Simulation summary

the reaction Nb(N(CH3)2)5* → Nb(N(CH3)2)4* + N(CH3)2* on Si-terminated NbSi2(10-12)
functional: rev-vdW-DF2
remark: an earlier saddle may be higher
Nb-N distance in the transition state (breaking bond): 3.09 Å
magnitude of the transition state's imaginary frequency (rigid slab): 36 cm-1
net Bader charge on the adsorbate in the transition state: -0.17 e
zero-point correction to the forward barrier: 0.10 eV